When a hcp metallic silver(0001) slab (space group P63/mmc, hexagonal) (d_slab = 4.7 Å) is calculated with WC, the density of states within about 0.2 eV of the Fermi level is 0.296 states/eV per atom.

We ran r²SCAN on the (110) facet of tetragonal chromium disilicide (CrSi2) (space group I4/mmm, tetragonal) (d_slab = 6.5 Å) (remark: doubtful) and found that its density of states within about 0.2 eV of the Fermi level is 0.846 states/eV per atom.

We ran PBE on a (100) film of TiSe (about 10 Å thick) and found that its density of states within about 0.2 eV of the Fermi level is 0.797 states/eV per atom.

We ran PBEsol on a fcc metallic rhodium(111) slab (d_slab = 4.4 Å) and found that its density of states within about 0.2 eV of the Fermi level is 1.841 states/eV per atom.

When an orthorhombic MoMn(010) slab (space group Cmmm, orthorhombic) (d_slab = 12.7 Å) is calculated with PBE, the density of states within about 0.2 eV of the Fermi level is 1.104 states/eV per atom, the spin polarisation near the Fermi level is 29.43 % and the largest spin moment on one atom is 2.143 μB.

When the (010) facet of orthorhombic iron diantimonide (FeSb2) (space group Pnnm, orthorhombic) (d_slab = 12.9 Å) is calculated with PBEsol (remark: doubtful), the density of states within about 0.2 eV of the Fermi level is 0.677 states/eV per atom.

We ran PBEsol on the (110) facet of cubic cupric selenide (CuSe) (space group F-43m, cubic) (d_slab = 5.7 Å) and found that its density of states within about 0.2 eV of the Fermi level is 1.252 states/eV per atom.

We ran r²SCAN on a trigonal Nb2N3(10-10) slab (space group P-3m1, trigonal) (d_slab = 10.4 Å) and found that its density of states within about 0.2 eV of the Fermi level is 0.298 states/eV per atom.

When a monoclinic Ti2SiGe(100) slab (space group C2/m, monoclinic) (d_slab = 4.3 Å) is calculated with r²SCAN, the density of states within about 0.2 eV of the Fermi level is 0.431 states/eV per atom.

When Co2NiSi6 (space group Immm) is calculated with LDA, the density of states within about 0.2 eV of the Fermi level is 0.217 states/eV per atom.

When CrB-type calcium monosilicide is calculated with PW91, the density of states within about 0.2 eV of the Fermi level is 0.449 states/eV per atom.

We ran LDA on a sheet of Hg2AsI (space group R3m) (3 layers) and found that its density of states within about 0.2 eV of the Fermi level is 0.099 states/eV per atom.

When the (100) facet of tetragonal dicopper antimonide (Cu2Sb) (space group P4/nmm, tetragonal) (d_slab = 4.0 Å) is calculated with PBEsol, the density of states within about 0.2 eV of the Fermi level is 0.827 states/eV per atom.

We ran PBE+D3(BJ) on an ultrathin sheet of monoclinic Mo2ReS3Se3 (space group Cm, monoclinic) (1 ML) (remark: doubtful: the cells may differ in a second way, such as a distortion that only some of them made, so their differences needn't come from the stated change) and found that its density of states within about 0.2 eV of the Fermi level is 0.490 states/eV per atom.

We ran r²SCAN on an orthorhombic RbHg2(100) slab (space group Imma, orthorhombic) (d_slab = 10.6 Å) and found that its density of states within about 0.2 eV of the Fermi level is 0.532 states/eV per atom.

We ran PBE on an orthorhombic NaAu2CdGe2(100) slab (space group Imm2, orthorhombic) (d_slab = 8.6 Å) (remark: doubtful) and found that its density of states within about 0.2 eV of the Fermi level is 0.327 states/eV per atom.